Relaxed structures from a DFT study of Co substituting for Al at the Σ7 (321)[-111] symmetric tilt grain boundary in CsCl-type RuAl

They can include metastable forms and reference structures, such as a clean host or a free molecule. Learned potentials proposed many of the starting structures, and made any amorphous part.

A periodic cell (Al89CoRu90, net moment 4.3 μB), relaxed in r2SCAN with the first 24 atoms held:
180
Lattice="8.6113 -6.4441 0 6.889 6.4441 0 0 0 24.3946" pbc="T T T"
Ru 3.424 -1.049 1.202
Ru 8.591 -1.049 1.202
Ru 13.757 -1.049 1.202
Al 6.037 -1.088 1.291
Al 11.203 -1.088 1.291
Al 7.759 5.356 1.291
Al 5.936 -0.895 22.916
Al 11.103 -0.895 22.916
Al 7.659 5.549 22.916
Ru 3.324 -0.909 22.984
Ru 8.491 -0.909 22.984
Ru 13.658 -0.909 22.984
Al 4.276 -3.051 24.081
Al 9.443 -3.051 24.081
Al 5.999 3.393 24.081
Ru 6.864 -3.088 24.207
Ru 12.03 -3.088 24.207
Ru 8.586 3.356 24.207
Al 7.646 -5.486 24.324
Al 4.201 0.958 24.324
Al 9.368 0.958 24.324
Ru 1.652 1.001 24.379
Ru 6.818 1.001 24.379
Ru 11.985 1.001 24.379
Ru 8.756 -5.126 2.075
Ru 5.313 1.319 2.075
Ru 10.477 1.321 2.075
Al 2.761 1.313 2.184
Al 7.928 1.318 2.184
Al 13.095 1.316 2.183
Ru 5.091 -2.874 2.709
Ru 10.258 -2.875 2.707
Ru 6.812 3.573 2.717
Al 7.68 -2.843 2.763
Al 4.236 3.602 2.764
Al 9.402 3.604 2.772
Ru 1.731 -0.533 3.626
Al 4.327 -0.537 3.635
Ru 6.9 -0.535 3.622
Al 9.495 -0.535 3.634
Ru 12.067 -0.533 3.62
Al 14.662 -0.536 3.64
Al 9.542 -4.662 4.491
Ru 6.951 -4.65 4.463
Ru 3.508 1.792 4.463
Al 6.099 1.782 4.491
Ru 8.674 1.79 4.466
Al 11.264 1.782 4.491
Al 11.175 -2.378 5.148
Ru 3.447 -2.369 5.187
Al 6.012 -2.376 5.163
Ru 8.611 -2.369 5.179
Ru 5.163 4.074 5.187
Al 7.737 4.068 5.171
Al 2.608 -0.061 6.018
Ru 5.194 -0.064 6.015
Al 7.778 -0.064 6.015
Ru 10.367 -0.069 6.016
Al 12.946 -0.062 6.011
Ru 6.915 6.388 6.024
Al 7.823 -4.194 6.865
Ru 10.397 -4.187 6.858
Al 4.378 2.247 6.864
Ru 6.943 2.241 6.86
Ru 12.117 2.241 6.857
Al 9.539 2.251 6.862
Al 4.311 -1.903 7.565
Ru 6.899 -1.916 7.575
Al 9.47 -1.898 7.555
Ru 12.068 -1.913 7.575
Al 6.04 4.536 7.553
Ru 8.627 4.534 7.583
Al 0.89 0.396 8.402
Ru 3.484 0.409 8.407
Al 6.052 0.384 8.397
Ru 8.647 0.402 8.409
Al 11.211 0.396 8.393
Ru 13.8 0.373 8.426
Al 6.152 -3.708 9.254
Ru 8.724 -3.703 9.283
Al 11.324 -3.711 9.271
Al 7.875 2.74 9.25
Ru 10.445 2.727 9.29
Ru 5.271 2.762 9.308
Al 2.516 -1.456 9.902
Al 7.67 -1.453 9.898
Co 12.843 -1.455 9.908
Ru 5.117 -1.471 9.978
Ru 10.31 -1.473 9.964
Ru 6.825 4.978 9.967
Al 7.841 -5.491 10.725
Al 4.381 0.94 10.726
Al 9.54 0.946 10.724
Ru 12.168 0.943 10.776
Ru 1.826 0.954 10.799
Ru 6.969 0.971 10.781
Al 9.485 -3.36 11.976
Ru 6.896 -3.336 12.046
Al 6.037 3.096 12.017
Ru 8.617 3.117 12.044
Al 11.207 3.081 11.961
Ru 8.661 -0.954 12.136
Al 6.107 -0.927 12.119
Al 11.265 -0.94 12.116
Ru 13.792 -0.949 12.12
Ru 3.446 3.093 12.094
Al 7.806 5.517 12.118
Ru 3.484 -0.961 12.158
Ru 1.753 1.038 13.416
Ru 6.926 1.04 13.408
Ru 12.087 1.046 13.391
Al 7.757 -5.403 13.489
Al 4.318 1.056 13.498
Al 9.483 1.059 13.492
Ru 5.036 -1.352 14.265
Ru 10.206 -1.355 14.265
Al 12.766 -1.337 14.349
Ru 6.753 5.075 14.258
Al 2.413 -1.337 14.363
Al 7.596 -1.338 14.353
Ru 8.687 -3.595 14.905
Ru 5.244 2.85 14.919
Ru 10.409 2.861 14.909
Al 6.104 -3.615 14.957
Al 11.274 -3.61 14.959
Al 7.83 2.829 14.969
Al 0.829 0.513 15.825
Ru 3.428 0.523 15.818
Al 6.005 0.517 15.825
Ru 8.6 0.524 15.816
Al 11.172 0.523 15.817
Ru 13.76 0.525 15.813
Ru 6.833 -1.794 16.648
Ru 12 -1.791 16.647
Al 4.242 -1.781 16.68
Al 9.409 -1.784 16.674
Al 5.966 4.665 16.678
Ru 8.555 4.653 16.658
Al 7.759 -4.069 17.356
Ru 10.326 -4.076 17.37
Al 4.314 2.377 17.361
Ru 6.881 2.369 17.374
Al 9.483 2.377 17.358
Ru 12.049 2.371 17.373
Ru 8.581 -6.373 18.21
Al 2.555 0.073 18.209
Ru 5.137 0.072 18.208
Al 7.722 0.071 18.206
Ru 10.304 0.071 18.206
Al 12.888 0.072 18.205
Ru 3.387 -2.235 19.048
Al 5.958 -2.237 19.046
Ru 8.554 -2.235 19.043
Al 11.124 -2.238 19.043
Ru 5.108 4.211 19.046
Al 7.678 4.206 19.049
Ru 6.875 -4.513 19.768
Al 9.465 -4.524 19.761
Ru 3.43 1.932 19.77
Al 6.019 1.919 19.762
Ru 8.598 1.931 19.769
Al 11.186 1.918 19.761
Ru 1.678 -0.384 20.593
Al 4.27 -0.367 20.594
Ru 6.844 -0.384 20.592
Al 9.436 -0.367 20.592
Ru 12.011 -0.385 20.591
Al 14.603 -0.367 20.595
Al 7.626 -2.707 21.449
Al 4.182 3.737 21.45
Ru 5.057 -2.696 21.47
Ru 10.223 -2.695 21.469
Ru 6.779 3.748 21.47
Al 9.348 3.736 21.451
Al 2.627 1.488 22.094
Al 7.794 1.487 22.094
Al 12.96 1.486 22.094
Ru 8.636 -4.946 22.176
Ru 5.192 1.498 22.176
Ru 10.358 1.498 22.175

A periodic cell (Al89CoRu90, net moment 4 μB), relaxed in r2SCAN with the first 24 atoms held:
180
Lattice="8.6113 -6.4441 0 6.889 6.4441 0 0 0 24.3946" pbc="T T T"
Ru 3.424 -1.049 1.202
Ru 8.591 -1.049 1.202
Ru 13.757 -1.049 1.202
Al 6.037 -1.088 1.291
Al 11.203 -1.088 1.291
Al 7.759 5.356 1.291
Al 5.936 -0.895 22.916
Al 11.103 -0.895 22.916
Al 7.659 5.549 22.916
Ru 3.324 -0.909 22.984
Ru 8.491 -0.909 22.984
Ru 13.658 -0.909 22.984
Al 4.276 -3.051 24.081
Al 9.443 -3.051 24.081
Al 5.999 3.393 24.081
Ru 6.864 -3.088 24.207
Ru 12.03 -3.088 24.207
Ru 8.586 3.356 24.207
Al 7.646 -5.486 24.324
Al 4.201 0.958 24.324
Al 9.368 0.958 24.324
Ru 1.652 1.001 24.379
Ru 6.818 1.001 24.379
Ru 11.985 1.001 24.379
Ru 8.757 -5.132 2.075
Ru 5.309 1.313 2.077
Ru 10.477 1.312 2.077
Al 2.761 1.308 2.184
Al 7.926 1.306 2.187
Al 13.094 1.307 2.185
Ru 5.096 -2.881 2.707
Ru 10.264 -2.88 2.71
Ru 6.817 3.563 2.711
Al 7.685 -2.849 2.76
Al 4.241 3.595 2.764
Al 9.406 3.593 2.761
Ru 1.738 -0.547 3.623
Al 4.334 -0.543 3.636
Ru 6.903 -0.549 3.625
Al 9.498 -0.547 3.638
Ru 12.07 -0.546 3.622
Al 14.667 -0.544 3.633
Ru 6.958 -4.659 4.462
Al 9.548 -4.674 4.486
Ru 3.505 1.783 4.463
Al 6.1 1.767 4.489
Ru 8.679 1.78 4.464
Al 11.269 1.77 4.486
Ru 3.451 -2.382 5.177
Al 6.02 -2.389 5.167
Ru 8.623 -2.388 5.182
Al 11.186 -2.392 5.167
Ru 5.174 4.069 5.183
Al 7.739 4.055 5.165
Al 2.619 -0.078 6.013
Ru 5.198 -0.082 6.023
Al 7.783 -0.081 6.013
Ru 10.376 -0.082 6.018
Al 12.959 -0.072 6.006
Ru 6.931 6.372 6.012
Al 4.387 2.234 6.846
Al 7.828 -4.213 6.864
Ru 10.41 -4.213 6.894
Ru 6.952 2.231 6.856
Al 9.547 2.229 6.857
Ru 12.118 2.226 6.852
Al 4.318 -1.927 7.558
Ru 6.907 -1.937 7.58
Al 9.476 -1.919 7.561
Ru 12.07 -1.935 7.581
Al 6.044 4.531 7.558
Ru 8.636 4.513 7.574
Al 0.884 0.354 8.402
Ru 3.48 0.406 8.408
Al 6.065 0.368 8.396
Ru 8.655 0.381 8.404
Al 11.225 0.37 8.401
Ru 13.813 0.384 8.401
Co 11.316 -3.716 9.242
Al 7.883 2.714 9.244
Ru 8.744 -3.75 9.293
Al 6.151 -3.73 9.256
Ru 5.256 2.711 9.267
Ru 10.449 2.708 9.276
Al 2.527 -1.477 9.899
Al 7.691 -1.485 9.901
Al 12.858 -1.482 9.909
Ru 5.125 -1.484 9.97
Ru 10.3 -1.518 9.971
Ru 6.854 4.933 9.978
Al 7.835 -5.54 10.721
Al 4.405 0.923 10.725
Al 9.558 0.928 10.718
Ru 6.993 0.944 10.779
Ru 12.158 0.931 10.79
Ru 1.858 0.965 10.772
Al 6.044 3.073 11.934
Al 11.212 3.076 11.93
Al 9.484 -3.366 11.954
Ru 6.901 -3.343 12.015
Ru 3.453 3.086 12.026
Ru 8.623 3.107 12.03
Ru 8.672 -0.957 12.147
Al 6.117 -0.939 12.115
Al 11.276 -0.948 12.123
Al 7.831 5.509 12.115
Ru 3.492 -0.965 12.161
Ru 13.826 -0.975 12.172
Ru 1.741 1.043 13.393
Ru 6.912 1.048 13.401
Ru 12.078 1.047 13.403
Al 7.746 -5.366 13.491
Al 4.302 1.076 13.491
Al 9.47 1.075 13.489
Ru 5.024 -1.333 14.26
Ru 10.187 -1.334 14.27
Ru 6.747 5.116 14.267
Al 2.408 -1.319 14.366
Al 7.577 -1.317 14.358
Al 12.739 -1.318 14.374
Ru 8.678 -3.569 14.907
Ru 5.233 2.875 14.904
Ru 10.402 2.873 14.905
Al 6.094 -3.599 14.959
Al 11.259 -3.603 14.957
Al 7.816 2.845 14.958
Al 0.832 0.54 15.824
Ru 3.425 0.54 15.815
Al 5.997 0.538 15.823
Ru 8.592 0.54 15.815
Al 11.163 0.537 15.826
Ru 13.759 0.54 15.817
Ru 6.823 -1.78 16.65
Al 4.232 -1.769 16.677
Al 9.397 -1.769 16.683
Ru 11.987 -1.782 16.657
Al 5.954 4.674 16.679
Ru 8.544 4.663 16.653
Al 7.755 -4.054 17.358
Ru 10.322 -4.062 17.374
Al 4.311 2.389 17.357
Ru 6.878 2.381 17.372
Al 9.478 2.389 17.357
Ru 12.044 2.382 17.373
Ru 8.575 -6.362 18.208
Al 2.549 0.082 18.206
Ru 5.131 0.081 18.207
Al 7.715 0.081 18.206
Ru 10.297 0.082 18.209
Al 12.882 0.082 18.208
Ru 3.382 -2.225 19.046
Al 5.953 -2.228 19.046
Ru 8.548 -2.225 19.048
Ru 5.104 4.219 19.046
Al 7.675 4.215 19.048
Al 11.119 -2.228 19.051
Ru 6.87 -4.505 19.769
Al 9.459 -4.518 19.761
Ru 3.426 1.938 19.769
Al 6.015 1.926 19.761
Ru 8.593 1.939 19.769
Al 11.182 1.927 19.761
Ru 1.674 -0.378 20.592
Al 4.266 -0.361 20.593
Ru 6.841 -0.378 20.593
Al 9.433 -0.36 20.594
Ru 12.008 -0.377 20.593
Al 14.6 -0.36 20.593
Al 4.178 3.741 21.45
Al 9.345 3.741 21.449
Ru 5.053 -2.691 21.469
Al 7.623 -2.704 21.45
Ru 10.22 -2.691 21.47
Ru 6.775 3.753 21.469
Al 2.625 1.491 22.094
Al 7.792 1.491 22.095
Al 12.959 1.491 22.095
Ru 8.635 -4.943 22.176
Ru 5.19 1.501 22.176
Ru 10.356 1.502 22.176

A periodic cell (Al89CoRu90, net moment 3.4 μB), relaxed in r2SCAN with the first 24 atoms held:
180
Lattice="8.6113 -6.4441 0 6.889 6.4441 0 0 0 24.3946" pbc="T T T"
Ru 3.424 -1.049 1.202
Ru 8.591 -1.049 1.202
Ru 13.757 -1.049 1.202
Al 6.037 -1.088 1.291
Al 11.203 -1.088 1.291
Al 7.759 5.356 1.291
Al 5.936 -0.895 22.916
Al 11.103 -0.895 22.916
Al 7.659 5.549 22.916
Ru 3.324 -0.909 22.984
Ru 8.491 -0.909 22.984
Ru 13.658 -0.909 22.984
Al 4.276 -3.051 24.081
Al 9.443 -3.051 24.081
Al 5.999 3.393 24.081
Ru 6.864 -3.088 24.207
Ru 12.03 -3.088 24.207
Ru 8.586 3.356 24.207
Al 7.646 -5.486 24.324
Al 4.201 0.958 24.324
Al 9.368 0.958 24.324
Ru 1.652 1.001 24.379
Ru 6.818 1.001 24.379
Ru 11.985 1.001 24.379
Ru 8.755 -5.134 2.076
Ru 5.313 1.312 2.076
Ru 10.479 1.312 2.076
Al 2.761 1.306 2.186
Al 7.928 1.307 2.184
Al 13.094 1.306 2.184
Ru 5.095 -2.882 2.707
Ru 10.262 -2.882 2.707
Ru 6.817 3.561 2.708
Al 7.683 -2.849 2.76
Al 4.239 3.594 2.762
Al 9.405 3.595 2.762
Ru 1.736 -0.547 3.624
Al 4.33 -0.547 3.636
Ru 6.902 -0.545 3.622
Al 9.497 -0.547 3.633
Ru 12.069 -0.547 3.623
Al 14.663 -0.549 3.634
Ru 6.955 -4.664 4.459
Al 9.546 -4.676 4.486
Ru 3.51 1.781 4.463
Al 6.1 1.768 4.49
Ru 8.678 1.781 4.462
Al 11.268 1.769 4.487
Ru 3.449 -2.384 5.181
Al 6.015 -2.39 5.161
Ru 8.616 -2.383 5.176
Al 11.181 -2.393 5.166
Ru 5.169 4.06 5.182
Al 7.737 4.052 5.166
Al 2.615 -0.081 6.016
Ru 5.198 -0.082 6.019
Al 7.78 -0.081 6.012
Ru 10.364 -0.078 6.011
Al 12.949 -0.077 6.012
Ru 6.92 6.363 6.012
Al 7.821 -4.214 6.851
Ru 10.388 -4.219 6.852
Al 4.374 2.23 6.862
Ru 6.947 2.226 6.857
Al 9.544 2.232 6.861
Ru 12.114 2.23 6.853
Al 4.312 -1.924 7.566
Ru 6.907 -1.938 7.573
Al 9.483 -1.923 7.556
Ru 12.071 -1.925 7.576
Al 6.037 4.527 7.561
Ru 8.625 4.508 7.58
Al 0.89 0.363 8.394
Ru 3.478 0.38 8.411
Al 6.058 0.365 8.401
Ru 8.655 0.379 8.398
Al 11.227 0.369 8.394
Ru 13.821 0.39 8.403
Al 11.336 -3.723 9.235
Al 6.157 -3.733 9.252
Ru 8.743 -3.734 9.295
Ru 5.287 2.711 9.28
Al 7.879 2.706 9.259
Ru 10.448 2.695 9.288
Al 2.523 -1.495 9.908
Al 7.684 -1.478 9.898
Al 12.856 -1.471 9.901
Ru 5.126 -1.501 9.977
Ru 10.284 -1.503 9.979
Ru 6.85 4.948 9.98
Al 7.824 -5.532 10.723
Al 4.4 0.916 10.71
Al 9.542 0.897 10.729
Ru 7.002 0.917 10.791
Ru 12.147 0.935 10.794
Ru 1.823 0.96 10.784
Co 9.491 -3.397 11.876
Al 6.051 3.058 11.938
Ru 6.926 -3.335 11.992
Ru 3.443 3.071 11.998
Ru 8.626 3.097 12.041
Al 11.219 3.103 11.961
Al 11.277 -0.966 12.128
Al 6.092 -0.947 12.128
Al 7.832 5.514 12.123
Ru 8.66 -1.032 12.174
Ru 13.829 -0.979 12.17
Ru 3.473 -0.931 12.155
Ru 6.931 1.032 13.407
Ru 12.086 1.047 13.396
Ru 1.751 1.105 13.369
Al 7.765 -5.347 13.478
Al 4.328 1.071 13.49
Al 9.477 1.06 13.49
Ru 5.028 -1.344 14.276
Ru 10.181 -1.33 14.275
Ru 6.748 5.115 14.267
Al 2.415 -1.322 14.354
Al 7.574 -1.311 14.388
Al 12.742 -1.312 14.375
Ru 8.698 -3.559 14.92
Ru 5.247 2.879 14.902
Ru 10.409 2.869 14.906
Al 6.106 -3.603 14.963
Al 11.276 -3.59 14.97
Al 7.826 2.842 14.954
Al 0.84 0.543 15.818
Ru 3.425 0.542 15.801
Al 5.999 0.538 15.825
Ru 8.598 0.543 15.827
Al 11.171 0.541 15.828
Ru 13.77 0.542 15.812
Ru 8.547 4.667 16.645
Al 4.232 -1.767 16.682
Ru 6.825 -1.783 16.665
Al 9.404 -1.765 16.694
Ru 11.993 -1.775 16.659
Al 5.958 4.677 16.683
Al 7.76 -4.056 17.362
Ru 10.326 -4.062 17.376
Al 4.314 2.389 17.354
Ru 6.88 2.383 17.371
Al 9.481 2.396 17.361
Ru 12.048 2.385 17.375
Ru 8.581 -6.361 18.208
Al 2.554 0.083 18.201
Ru 5.133 0.084 18.206
Al 7.718 0.084 18.213
Ru 10.302 0.087 18.213
Al 12.889 0.086 18.206
Ru 3.383 -2.222 19.048
Ru 5.105 4.22 19.047
Al 7.677 4.216 19.045
Al 5.953 -2.226 19.054
Ru 8.55 -2.224 19.053
Al 11.12 -2.227 19.05
Ru 6.873 -4.504 19.771
Al 9.462 -4.518 19.763
Ru 3.428 1.94 19.769
Al 6.017 1.928 19.76
Ru 8.594 1.941 19.771
Al 11.184 1.929 19.764
Ru 1.677 -0.378 20.591
Al 4.269 -0.358 20.594
Ru 6.842 -0.375 20.596
Al 9.435 -0.358 20.596
Ru 12.01 -0.377 20.593
Al 14.602 -0.359 20.593
Ru 5.054 -2.691 21.471
Al 7.623 -2.703 21.452
Ru 10.221 -2.691 21.47
Al 4.179 3.741 21.451
Al 9.346 3.741 21.45
Ru 6.777 3.754 21.468
Al 2.626 1.491 22.094
Al 7.793 1.493 22.096
Al 12.96 1.491 22.095
Ru 8.636 -4.943 22.177
Ru 5.191 1.502 22.177
Ru 10.358 1.502 22.177

A slab (Al89CoRu90, net moment 13.6 μB), relaxed in r2SCAN with the first 24 atoms held:
180
Lattice="8.6113 -6.4441 0 6.889 6.4441 0 0 0 36.19" pbc="T T F"
Al 6.046 -1.102 15.931
Al 11.212 -1.102 15.931
Al 7.768 5.342 15.931
Ru 3.434 -1.059 16.024
Ru 8.601 -1.059 16.024
Ru 13.768 -1.059 16.024
Ru 1.659 0.991 17.229
Ru 6.826 0.991 17.229
Ru 11.992 0.991 17.229
Al 7.652 -5.491 17.29
Al 4.207 0.953 17.29
Al 9.374 0.953 17.29
Ru 6.867 -3.093 17.421
Ru 12.033 -3.093 17.421
Ru 8.589 3.351 17.421
Al 4.282 -3.061 17.555
Al 9.449 -3.061 17.555
Al 6.005 3.383 17.555
Ru 3.332 -0.911 18.633
Ru 8.499 -0.911 18.633
Ru 13.665 -0.911 18.633
Al 5.945 -0.894 18.704
Al 11.111 -0.894 18.704
Al 7.667 5.55 18.704
Al 7.631 -5.663 6.506
Al 4.186 0.781 6.506
Al 9.353 0.781 6.506
Ru 1.624 0.767 6.577
Ru 6.791 0.767 6.577
Ru 11.958 0.767 6.577
Ru 5.246 -1.435 7.225
Ru 10.412 -1.435 7.225
Ru 6.968 5.009 7.225
Al 2.677 -1.514 7.281
Al 7.843 -1.514 7.281
Al 13.01 -1.514 7.281
Ru 8.779 -3.811 7.876
Ru 5.334 2.633 7.876
Ru 10.501 2.633 7.876
Al 6.173 -3.742 7.993
Al 11.34 -3.742 7.993
Al 7.896 2.702 7.993
Ru 3.469 0.365 8.843
Ru 8.636 0.365 8.843
Ru 13.802 0.365 8.843
Al 0.884 0.329 8.905
Al 6.05 0.329 8.906
Al 11.217 0.329 8.905
Ru 6.952 -1.952 9.628
Ru 12.119 -1.952 9.628
Al 4.36 -1.943 9.614
Al 9.527 -1.943 9.614
Al 6.082 4.501 9.614
Ru 8.674 4.492 9.628
Al 7.852 -4.229 10.344
Al 4.407 2.216 10.344
Al 9.574 2.216 10.344
Ru 10.421 -4.228 10.375
Ru 6.977 2.216 10.375
Ru 12.143 2.216 10.375
Al 2.619 -0.106 11.22
Ru 5.199 -0.101 11.215
Al 7.785 -0.106 11.22
Ru 10.366 -0.101 11.215
Al 12.952 -0.106 11.22
Ru 6.921 6.343 11.215
Ru 3.467 -2.402 12.016
Al 6.038 -2.399 12.049
Ru 8.634 -2.402 12.016
Al 11.205 -2.399 12.049
Ru 5.189 4.043 12.016
Al 7.76 4.045 12.049
Al 9.552 -4.683 12.733
Al 6.108 1.761 12.733
Al 11.275 1.762 12.733
Ru 6.962 -4.679 12.75
Ru 3.517 1.765 12.75
Ru 8.684 1.765 12.75
Ru 1.738 -0.558 13.602
Al 4.333 -0.571 13.589
Ru 6.905 -0.558 13.602
Al 9.499 -0.572 13.589
Ru 12.071 -0.558 13.602
Al 14.666 -0.572 13.588
Al 7.702 -2.862 14.444
Al 4.258 3.582 14.444
Al 9.424 3.582 14.444
Ru 5.109 -2.897 14.514
Ru 10.276 -2.897 14.514
Ru 6.832 3.547 14.514
Al 2.778 1.298 15.032
Al 7.945 1.297 15.032
Al 13.111 1.297 15.032
Ru 8.771 -5.151 15.141
Ru 5.326 1.294 15.141
Ru 10.493 1.294 15.141
Ru 8.639 -4.948 19.433
Ru 5.196 1.496 19.434
Ru 10.361 1.497 19.434
Al 2.628 1.492 19.509
Al 7.795 1.494 19.509
Al 12.961 1.493 19.508
Ru 5.066 -2.689 20.147
Ru 10.235 -2.689 20.147
Al 7.637 -2.706 20.169
Al 4.192 3.737 20.169
Al 9.358 3.739 20.173
Ru 6.788 3.757 20.152
Ru 1.686 -0.377 21.029
Al 4.281 -0.359 21.028
Ru 6.855 -0.378 21.027
Al 9.45 -0.358 21.028
Ru 12.021 -0.377 21.028
Al 14.616 -0.358 21.032
Ru 6.864 -4.509 21.831
Al 9.451 -4.518 21.839
Ru 3.421 1.935 21.832
Al 6.008 1.926 21.844
Ru 8.587 1.933 21.834
Al 11.171 1.923 21.843
Ru 3.395 -2.216 22.577
Al 5.966 -2.222 22.571
Ru 8.562 -2.214 22.571
Al 11.135 -2.222 22.575
Ru 5.112 4.229 22.577
Al 7.691 4.222 22.581
Ru 8.58 -6.353 23.432
Al 2.555 0.082 23.419
Ru 5.136 0.086 23.429
Al 7.726 0.085 23.418
Ru 10.308 0.078 23.431
Al 12.891 0.082 23.417
Ru 10.311 -4.059 24.214
Al 7.732 -4.049 24.206
Al 4.284 2.394 24.21
Ru 6.861 2.376 24.226
Al 9.451 2.392 24.21
Ru 12.036 2.378 24.216
Al 4.255 -1.768 24.97
Ru 6.836 -1.763 24.967
Al 9.424 -1.767 24.97
Ru 12.018 -1.757 25.008
Al 5.984 4.678 24.963
Ru 8.561 4.682 24.984
Al 0.863 0.546 25.84
Ru 3.441 0.548 25.81
Al 6.03 0.546 25.84
Ru 8.604 0.541 25.816
Ru 13.762 0.528 25.826
Al 11.194 0.555 25.834
Al 6.012 -3.598 26.594
Ru 8.594 -3.611 26.585
Al 11.165 -3.615 26.593
Al 7.733 2.837 26.606
Ru 10.321 2.837 26.592
Ru 5.143 2.86 26.6
Al 2.525 -1.324 27.304
Al 7.676 -1.337 27.286
Co 12.849 -1.319 27.343
Ru 5.109 -1.297 27.351
Ru 10.287 -1.297 27.358
Ru 6.803 5.143 27.357
Al 7.808 -5.403 28.202
Al 4.36 1.026 28.192
Al 9.528 1.04 28.194
Ru 1.795 0.979 28.306
Ru 6.965 0.97 28.308
Ru 12.132 0.986 28.288
Al 4.316 -3.165 28.937
Al 9.48 -3.179 28.932
Ru 6.882 -3.104 28.982
Ru 12.05 -3.105 28.955
Al 6.045 3.25 28.956
Ru 8.612 3.342 28.978
Ru 3.296 -0.89 29.631
Ru 8.46 -0.895 29.601
Ru 13.638 -0.899 29.611
Al 5.849 -0.877 29.69
Al 11.036 -0.868 29.691
Al 7.594 5.565 29.677
